Calculated properties

1. TlSrVO5 (space group C2/c): r2SCAN formation energy ΔEcp relative to the most competing phases 14 meV atom⁻¹
2. VSrSi₂O₆ (space group C2/c): r²SCAN+U formation energy ΔEcp relative to the most competing phases -3 meV atom⁻¹
3. TlRu₂O₆ (thallium ruthenium oxide) (space group Fd3̄m): r2SCAN (remark: with spin-orbit coupling) formation energy ΔEcp relative to the most competing phases 94 meV atom⁻¹
4. cadmium tin diarsenide (CdSnAs₂) (space group P2/m): r²SCAN+rVV10 formation energy ΔEcp relative to the most competing phases 72 meV atom⁻¹
5. Sc₆B₈NF (space group P3m1): r2SCAN formation energy ΔEcp relative to the most competing phases 35 meV atom⁻¹, N(EF) 0.25 per eV per atom
6. CuSbTe (space group I4₁md): r2SCAN formation energy ΔEcp relative to the most competing phases 103 meV atom⁻¹, N(EF) 0.25 per eV per atom
7. Ni₁₇Rh₂O₂₀ (nickel rhodium oxide) (space group P1̄): r²SCAN+U formation energy ΔEcp relative to the most competing phases 35 meV atom⁻¹
8. Na4Ag4GaAl7O16 (space group P1): HSE06 formation energy ΔEcp relative to the most competing phases 23 meV atom⁻¹
9. Zr₃Au₂C₂ (zirconium gold carbide) (space group R3̄m): r2SCAN (remark: with spin-orbit coupling) formation energy ΔEcp relative to the most competing phases 48 meV atom⁻¹
10. Te6S3O20 (space group Pm): r²SCAN+D4 formation energy ΔEcp relative to the most competing phases 30 meV atom⁻¹
11. VTa₃Sb₁₂O₃₂ (space group P1): r2SCAN formation energy ΔEcp relative to the most competing phases 37 meV atom⁻¹, atomisation energy per atom 4.97 eV per atom
12. LaBi8Fe7(BO3)16 (space group R-3): r²SCAN+U (remark: with spin-orbit coupling) formation energy ΔEcp relative to the most competing phases 33 meV atom⁻¹
13. Ta₂Tl₃K₈O₆F₉ (space group I4mm): r2SCAN formation energy ΔEcp relative to the most competing phases 27 meV atom⁻¹
14. Mn2InN (space group Cmcm): r2SCAN formation energy ΔEcp relative to the most competing phases 74 meV atom⁻¹, N(EF) 0.37 per eV per atom
15. Nb₂K₃O₆F (space group I4/mmm): r2SCAN formation energy ΔEcp relative to the most competing phases 8 meV atom⁻¹
16. WTeSe (space group P6₃mc): r²SCAN+rVV10 (remark: with spin-orbit coupling) formation energy ΔEcp relative to the most competing phases 51 meV atom⁻¹
17. Tl₃ScIn₂Se₆ (thallium scandium indium selenide) (space group C2/m): r²SCAN+rVV10 formation energy ΔEcp relative to the most competing phases 25 meV atom⁻¹
18. K₂LaCo₄Ge₄ (potassium lanthanum cobalt germanide) (space group I4/mmm): r²SCAN+rVV10 formation energy ΔEcp relative to the most competing phases 106 meV atom⁻¹, N(EF) 0.38 per eV per atom
19. TlGeCl₃ (space group Pc): r²SCAN+rVV10 formation energy ΔEcp relative to the most competing phases 22 meV atom⁻¹
20. Hf2(CN2)N2 (space group Immm): r2SCAN formation energy ΔEcp relative to the most competing phases -44 meV atom⁻¹
21. Hg₂Ag₂SiSe₃S₂ (space group C2): r2SCAN formation energy ΔEcp relative to the most competing phases 40 meV atom⁻¹
22. Ni16Pt15AuGe7Si24B (space group P1): r2SCAN formation energy ΔEcp relative to the most competing phases 41 meV atom⁻¹, N(EF) 0.31 per eV per atom
23. Ru8Al3Ge4Si3 (space group P4mm): r2SCAN formation energy ΔEcp relative to the most competing phases 35 meV atom⁻¹, N(EF) 0.20 per eV per atom
24. SnAu₂Ca₆Cs₂Sb₃ (space group P4mm): r²SCAN+rVV10 (remark: with spin-orbit coupling) formation energy ΔEcp relative to the most competing phases 57 meV atom⁻¹
25. PbZn7Al16O32 (space group P-43m): r2SCAN (remark: with spin-orbit coupling) formation energy ΔEcp relative to the most competing phases 51 meV atom⁻¹
26. CsAsS₆ (space group Pmn2₁): r²SCAN+rVV10 formation energy ΔEcp relative to the most competing phases 31 meV atom⁻¹
27. Hg₃MoTe₂ (mercury molybdenum telluride) (space group P6̄m2): r2SCAN (remark: with spin-orbit coupling) formation energy ΔEcp relative to the most competing phases 58 meV atom⁻¹
28. Zr₄HfSc₇Ca₄AsS₂₃ (space group P1): r²SCAN+rVV10 formation energy ΔEcp relative to the most competing phases 19 meV atom⁻¹, atomisation energy per atom 5.66 eV per atom
29. PbGaTlHf₄N₂ (space group P3m1): r2SCAN formation energy ΔEcp relative to the most competing phases 121 meV atom⁻¹, atomisation energy per atom 5.69 eV per atom
30. Hg2OCl2 (space group P-1): r²SCAN+D4 formation energy ΔEcp relative to the most competing phases 20 meV atom⁻¹
31. ordered Mg₄.₅Hg₀.₅Al₂Se₈ (space group C2): r2SCAN formation energy ΔEcp relative to the most competing phases 28 meV atom⁻¹
32. Sr₂Th₃Hf₅N₁₀ (strontium thorium hafnium nitride) (space group C2/m): r2SCAN (remark: with spin-orbit coupling) formation energy ΔEcp relative to the most competing phases 41 meV atom⁻¹